Computed values

| formula | space group | case | experiment | method | remark | result |
|---|---|---|---|---|---|---|
| SrMgAl3 | I-4m2 | - | - | HSE12 | - | V/N 23.5 Å^3/atom |
| TaHfK₂O₆ | #225 | - | - | GGA-PBEsol | - | K0 171 GPa |
| RhNi2Ag3 | P4/mmm | - | - | MACE-MPA-0 (machine-learned potential) | - | K0 120 GPa |
| PtSi | Pm-3m | on the lattice of RuSi | unstrained PtSi (phase not stated): band gap 0 eV (metallic, no gap) | GGA-PBEsol | - | calculated VBM–CBM gap 0.00 eV |
| Li₃HF₂ | #15 | - | - | optB88-vdW | - | calculated VBM–CBM gap 6.62 eV |
| Ni₂Pt₂V | #12 | - | - | LDA | - | mean density of states in a window of roughly ±0.2 eV centred on EF 1.350 states/eV per atom |
| ZnSn₂Cd₂Se₅ | #160 | - | - | LDA | - | heat of formation -0.36 eV per atom |
| K2PtS2 | Cmc21 | - | - | r²SCAN | - | mean high-frequency relative permittivity 4.847; n∞ (orientational average) 2.202 |
| TiIn₂F₆ | #12 | +1.5% shear strain between [001] and [010] | - | GGA-PBEsol | - | lowest optical phonon frequency at Γ (imaginary shown as negative) 31.41 1/cm; mean high-frequency relative permittivity 4.008; n∞ (orientational average) 2.002 |
| Ta₄CN | #12 | - | - | GGA-PBEsol | - | heat of formation -0.82 eV per atom |
| MgGa₂O₄ (magnesium gallate) | #63 | on the lattice of MgAl2O4 | - | r2SCANh | - | calculated direct gap Eg,dir 5.793 eV |
| AuKICl | #160 | - | - | r²SCAN | - | V/N 44.8 Å^3/atom |
| AgCu₃SnMg | #160 | - | - | WC | - | calculated VBM–CBM gap 0.00 eV |
| In₂PtIrMg₄ | #187 | - | - | GGA-PBEsol | - | heat of formation -0.42 eV per atom |
| Zn4As2IBr | I-4 | - | - | GGA-PBEsol | without LO-TO splitting | highest Γ-point phonon frequency 294 1/cm |
| ordered GaAs₀.₅Sb₀.₅ | #156 | at 4 GPa | - | GGA-PBEsol | without LO-TO splitting | highest Γ-point phonon frequency 272 1/cm |
| ordered Cd₀.₈Hg₀.₂S | #119 | - | - | Stillinger-Weber (force field) | - | polycrystalline shear modulus in the Voigt-Reuss-Hill approximation 37.69 GPa; polycrystalline Young's modulus (Hill) 94.14 GPa; elastic stiffness coefficient c11 115.6 GPa; elastic stiffness coefficient c12 29.45 GPa; elastic stiffness coefficient c13 41.85 GPa; elastic stiffness coefficient c33 104.7 GPa |
| LiBTiO₄ | #82 | - | - | r²SCAN | doubtful | reciprocal of the direction-averaged inverse hole effective mass 4.276 m_e |
| TaBa₂NaO₅ | #71 | - | - | r2SCAN+D3(BJ)-ATM | - | calculated VBM–CBM gap 3.52 eV |
| TiNbSi | #139 | - | - | GGA-PBEsol | - | elastic stiffness coefficient c33 349.7 GPa; elastic stiffness coefficient c44 99.54 GPa; Poisson's ratio from the Hill-averaged bulk and shear moduli 0.284; longitudinal wave speed cL in a polycrystal 6.961 km/s; polycrystalline shear wave velocity 3.824 km/s; Debye characteristic temperature from elastic data 509.9 K |
| Al₂MoTi₃ | #164 | - | - | GGA-PBEsol | doubtful | ρab (phonon-limited, 300 K) 61.05 μΩ·cm; phonon-limited resistivity along the c axis at 300 K 71.78 μΩ·cm; electron-phonon coupling constant λ 0.172; electronic mean free path ℓ at 300 K 7.913 nm |
| RhTiHf₂ | #123 | - | - | r²SCAN | - | V/N 18.3 Å^3/atom |
| Cs2CaCd2S4 | C2/m | - | - | GGA-PBEsol | - | reciprocal of the direction-averaged inverse hole effective mass 0.767 m_e; polycrystalline shear modulus in the Voigt-Reuss-Hill approximation 16.48 GPa; polycrystalline Young's modulus (Hill) 41.66 GPa; Poisson's ratio from the Hill-averaged bulk and shear moduli 0.264; longitudinal wave speed cL in a polycrystal 3.440 km/s |
| Ga₄CdP₄Se | #160 | - | - | HSE06 | - | V/N 21.8 Å^3/atom |